Simulation summary

compound & symmetry & system & theory & remark & result & lab value \\
\hline
Rh$_{13}$Ag$_{3}$In$_{14}$ & #164 & gap: HSE06, wavelength: 193, period: 100, width: 30, height: 150 & Meep, on r²SCAN & - & WGP extinction ratio at 193 nm 28.5 dB; 193 nm transmittance as a wire-grid polarizer 28 % & - \\
Ti3S4 & P63/m & - & PBEsol & - & net magnetic moment μ 0.0 μ_B/atom & - \\
BeGaHfN$_{3}$ & #9 & - & r2SCAN & - & maximum electromechanical coupling coefficient k_t² 17.0 %; highest longitudinal piezoelectric charge constant 17.0 pC/N; maximum longitudinal piezoelectric stress coefficient 2.46 C m⁻²; maximum effective transverse piezoelectric coefficient e$_{31}$,f 1.88 C m⁻²; highest longitudinal piezoelectric g constant 99.7 mV m/N; max. harvester FoM e$_{31}$,f²/ε 23.3 GPa & - \\
Cs4PrDy2BiSeS7 & P3m1 & (0001) surface & r2SCAN & may be polar & surface formation energy 1.1 J/m² & - \\
(1 0 3) Mg$_{6}$GeSb surface & #129 & - & r²SCAN+rVV10 & - & WF 3.0 eV & - \\
Na$_{2}$SnGeBr$_{6}$ & #146 & - & r²SCAN+rVV10 & - & maximum electromechanical coupling coefficient k_t² 39.9 %; highest longitudinal piezoelectric charge constant 62.4 pC/N; maximum longitudinal piezoelectric stress coefficient 0.98 C m⁻²; maximum effective transverse piezoelectric coefficient e$_{31}$,f 0.34 C m⁻²; highest longitudinal piezoelectric g constant 422.3 mV m/N; max. harvester FoM e$_{31}$,f²/ε 0.9 GPa & - \\
CaBi & #194 & - & rev-vdW-DF2 & - & mass density 6.03 g/cm^3; formation energy ΔE$_{cp}$ relative to the most competing phases 17 meV atom⁻¹; total density of states (TDOS) at E$_{F}$ 0.28 per eV per atom & - \\
hcp Ag & #194 & - & r2SCAN & - & lowest principal value of ρ$_{e}$-ph at 300 K from r2SCAN with any correction for spin-orbit interaction 1.94 micro-ohm cm & - \\
PrPa$_{2}$Ni$_{3}$ & #63 & - & r2SCAN & - & formation energy from the elements -0.3 eV/atom & - \\
CdAl$_{2}$SnN$_{4}$ & #31 & - & r²SCAN+rVV10 & - & volume 13 A^3/atom & - \\
LiHf$_{3}$N$_{4}$ & #221 & - & r²SCAN, from the optical spectrum & - & plasma frequency ω$_{p}$ of the free electrons 5.38 eV & - \\
CsScO$_{2}$ & #64 & - & r²SCAN+rVV10 & - & mass density 4.03 g/cm^3; formation energy ΔE$_{cp}$ relative to the most competing phases 66 meV atom⁻¹; cohesive energy of the solid 5.58 eV/atom & - \\
NaGaBiSb$_{3}$ & #62 & - & r²SCAN+rVV10 & - & formation energy ΔE$_{cp}$ relative to the most competing phases 29 meV atom⁻¹ & - \\
MgVO$_{2}$ & #166 & - & Boltzmann equation in r²SCAN+U & - & wave-like tunneling fraction of the lattice thermal conductivity at 300 K from the Boltzmann transport equation with r2SCAN+U 0.94 %; r2SCAN+U BTE mode-averaged phonon linewidth normalized by frequency at 300 K 0.57 % & - \\
Tl$_{2}$MgTe$_{2}$ & #164 & - & r²SCAN+rVV10 & - & net magnetic moment μ 0.0 μ_B/atom & - \\
tolbachite (CuCl$_{2}$) & #12 & - & HSE06 & - & calculated minimum direct band gap 2.97 eV & - \\
Zn2AlTaN4 & Pc & - & HSE06 & - & volume 12 A^3/atom & - \\
LiF & Fm-3m & (100) surface & r2SCAN & - & IP 8.1 eV & LiF (Fm-3m): ionisation energy = 12.3 eV (approximate; called work function, vacuum level to valence band top) \\
(CF4)(NOF3) & R3m & - & the Bethe-Salpeter equation for an X-ray absorption spectrum (on r²SCAN's bands) & - & BSE absorption cross-section at the first N K-edge peak 17.78 Mb & - \\
ZnGa$_{2}$GeN$_{4}$ & #121 & temperature: 300 & Boltzmann equation in PBEsol & - & isotropic average of κ$_{ph}$ at T = 300 K from the Peierls-Boltzmann equation at the PBEsol level 88.27 W/m·K; smallest eigenvalue of κ$_{lat}$ (PBEsol, phonon BTE, T = 300 K) 87.12 W/m·K; ratio of highest to lowest directional lattice thermal conductivity at 300 K from the Boltzmann transport equation with PBEsol 1.04; PBEsol-BTE average phonon linewidth normalized by frequency at 300 K 0.38 %; interband tunnelling share of κ$_{lat}$ at 300 K (Boltzmann equation, PBEsol functional) 0.26 % & - \\
Ti$_{3}$BeC$_{3}$ & #194 & - & PBEsol & - & net magnetic moment μ 0.0 μ_B/atom & - \\
Cu2Au & Cmmm & - & r2SCAN & - & volume 14 A^3/atom & - \\
Y$_{4}$Zr$_{3}$O$_{12}$ & #2 & temperature: 300 & r2SCAN & - & maximum directional lattice thermal conductivity at 300 K from the Boltzmann transport equation with r2SCAN 7.25 W/m·K; r2SCAN-BTE orientationally averaged lattice thermal conductivity at 300 K in the isotopically pure limit 6.33 W/m·K; four-phonon scattering fraction for heat-carrying modes at 300 K from the Boltzmann transport equation with r2SCAN 3.6 %; phonon MFP at 50% of cumulative κ$_{L}$ at 300 K from the Boltzmann transport equation with r2SCAN 56.2 nm; lattice contribution to the thermal conductivity along a at 300 K (Boltzmann transport, r2SCAN functional) 6.30 W/m·K; lattice contribution to the thermal conductivity along b at 300 K (Boltzmann transport, r2SCAN meta-GGA) 7.01 W/m·K & - \\
TlLaO$_{2}$ & #166 & - & r²SCANh & - & electronic part of the relative permittivity (ε$_{el}$) 5.59; lowest optical phonon frequency ω$_{opt}$(Γ) -48 cm-1; highest Γ-point phonon frequency including LO–TO splitting 439 cm-1 & - \\
DyCo3B2 & P6/mmm & - & r2SCAN & - & formation energy from the elements -0.4 eV/atom & - \\
Cu6As4S9 & P21 & - & HSE06 & - & calculated minimum direct band gap 1.02 eV & - \\
Tl2MgS4 & Fd-3m & - & HSE06 & - & calculated minimum direct band gap 1.41 eV & - \\
CuAsP & #14 & - & PBEsol & - & formation energy from the elements 0.0 eV/atom & - \\
Cs$_{11}$BaYZr$_{5}$As$_{12}$ & #1 & - & an independent-particle absorption spectrum (r²SCAN, shifted to HSE06's gap) & - & calculated energy of the absorption threshold above the fundamental gap 0.15 eV & - \\
HgIn2S2 & P-3m1 & - & HSE06 & - & volume 31 A^3/atom & - \\
Li16Hf8WMo7O48 & P1 & - & r²SCAN+U & - & volume 11 A^3/atom & - \\
NaInBr2 & I41/amd & - & HSE06+D3 & - & formation energy from the elements -1.2 eV/atom & - \\